DFT results

V5P4Br4 [Cm], +2% biaxial strain in the (001) plane, other dimensions held / MACE-MPA-0 (machine-learned potential) / strain energy per atom: 3.079 meV/atom / direction-averaged in-plane stress σ_ip (positive for tension): 1.183 GPa
In₂GaAlS₆ [#146] / HSE06@PBE / computed bandgap: 1.93 eV
Pb₂SSe [#129] / DFT-LDA / average volume per atom: 25.8 A^3/atom
TiMoN₂ [#164] / r2SCAN meta-GGA / average electron speed at the Fermi level: 3.521 10⁵ m/s
CaSO4 [Cmcm] / LDA+U / electron effective mass: 0.61 m_e
cubic potassium hexafluorosilicate, +1.6% uniaxial strain along [001], other dimensions held / r²SCAN+D3(BJ) (remark: doubtful) / directionally averaged hole effective mass (harmonic mean): 6.697 m_e
Lu₂YSc₃O₉ [#156], on the lattice of La2YSc3O9 / HSE06 hybrid DFT / computed lowest direct band-gap energy E_dir: 5.250 eV
LaYNb₂O₈ [#5] / DFT (PBEsol) (remark: doubtful: it includes the strain energy of another functional's geometry) / formation enthalpy: -3.20 eV atom⁻¹